Simulation summary

crystal  space group  experimental value  theory  remark  calculated bandgap [eV]
Sr2HfSi8O20  I422  -  PBE0  -  7.26
Ba3MgSi2O8  P-3  -  r²SCAN  -  5.58
AgAl15O24  R3  -  r²SCAN  -  1.15
keutschite (AgCu2AsS4)  -  -  HSE  -  1.46
Cs2TcO3F3  P6_3mc  -  r2SCAN+rVV10  -  3.50
Sr5Ti4NbN10  P4/n  -  r2SCAN+rVV10  -  0.00
Zn4Ta2O9  P-3c1  -  HSE  -  4.76
ZrO(OH)2  P2_1/c  -  DD-r2SCANH with spin-orbit coupling  -  7.26
KNbS2  P6_3/mmc  -  HSE  -  1.09
BiMg2HgAl5Te9  P1  -  HSE  -  2.35
Mg2CdTe3  Cc  -  HSE  -  2.71
Mg2ZnO3  C2/m  -  HSE  -  4.97
magnesium orthotitanate  Pnma  -  HSE  -  6.14
lanthanum yttrium oxide  R-3  -  r²SCAN  -  4.52
Nb4O9(O2)  P1  -  HSE  -  3.59
Mg8Ni7Ru2Rh7In8  P-4m2  -  r²SCAN  -  0.00
TaW7  Im-3m  -  r2SCAN+rVV10  -  0.00
YZnAsS  R3m  -  HSE06+D3  -  0.63
Mg2Cr8Pd9Pt4Cd  P4/mmm  -  r2SCANh  -  0.00
ordered AlSb0.2As0.8  I-4  -  HSE  -  1.96
Sc6Ni13Pt3Si7  R3m  -  r²SCAN  -  0.00
Pb12Ti11MoO35F  P4mm  -  r²SCAN  -  0.24
Ba2BiV3O11  P2_1/c  -  HSE  -  4.38
GdBi31O16Se32  P1  -  HSE  -  1.04
Er5Rh2B8  Immm  -  r²SCAN  4f levels left out  0.00
matlockite-type bismuth oxybromide  -  band gap = 2.75 eV (indirect)  r2SCAN+D4  -  2.58
Sr4SnO6  R-3c  -  HSE  -  4.77
potassium chloride  Cmcm  KCl (rock salt, Fm-3m): band gap = 8.7 eV (mostly low-temperature values)  HSE06+D3  -  6.51
SnF3  C2/c  -  HSE  -  4.95
Ba4CaHg2Si2  I4/mcm  -  HSE  -  0.00
KLu2CuS4  Cmcm  -  HSE  -  2.02
K2Ag(HF2)I2  C2221  -  HSE  -  3.79